Computed values

Crystal  Space group  Theory  Result
Ga2 Pt9 Sn1  P4/mmm  DFT (r2SCAN)  resistivity times mean free path along worst axis 36.5 ×10⁻¹⁶ Ω m²
Ti6CoBi2  P-62m  DFT (r2SCAN)  resistivity times mean free path along worst axis 104 ×10⁻¹⁶ Ω m²
Ag1 Al1 La2  P4/mmm  DFT (r2SCAN)  resistivity times mean free path along worst axis 26.4 ×10⁻¹⁶ Ω m²
Fe3 Mn1  P6$_{3}$/mmc  DFT (r2SCAN)  resistivity times mean free path along worst axis 19.4 ×10⁻¹⁶ Ω m²; spin polarisation of current -7 %
Al1 Ga1 Pd2  P2$_{1}$  DFT (r2SCAN)  resistivity times mean free path along worst axis 18.7 ×10⁻¹⁶ Ω m²
Y3AuAl2  P4/mmm  DFT (r2SCAN)  resistivity times mean free path along worst axis 22.3 ×10⁻¹⁶ Ω m²
Am1 Ca2 La1 Mn4 O12  Pm  r2SCAN+U  resistivity times mean free path along worst axis 43.7 ×10⁻¹⁶ Ω m²; spin polarisation of current 100 %
B1 Cr5 Si3  P6$_{3}$/mcm  DFT (r2SCAN)  resistivity times mean free path along worst axis 25.4 ×10⁻¹⁶ Ω m²; spin polarisation of current -23 %
Cu1 Sc2 Sn6  Cmmm  DFT (r2SCAN)  resistivity times mean free path along worst axis 38.2 ×10⁻¹⁶ Ω m²
Al1 Co1 Ga2  Cmcm  DFT (r2SCAN)  resistivity times mean free path along worst axis 21.9 ×10⁻¹⁶ Ω m²
ZrNb2Pd9  I4/mmm  DFT (r2SCAN)  resistivity times mean free path along worst axis 43.6 ×10⁻¹⁶ Ω m²
ZrMnGa2  P4/mmm  DFT (r2SCAN)  resistivity times mean free path along worst axis 24.2 ×10⁻¹⁶ Ω m²
Cu3 La4 Zn1  Pmm2  DFT (r2SCAN)  resistivity times mean free path along worst axis 19.4 ×10⁻¹⁶ Ω m²
Li5URh6  Cmmm  DFT (r2SCAN)  resistivity times mean free path along worst axis 11.4 ×10⁻¹⁶ Ω m²
Co3 Ga9 Sc2  C2/c  DFT (r2SCAN)  resistivity times mean free path along worst axis 30.8 ×10⁻¹⁶ Ω m²
Co1 Rh1 Te6  R$\bar{3}$  DFT (r2SCAN)  resistivity times mean free path along worst axis 29.1 ×10⁻¹⁶ Ω m²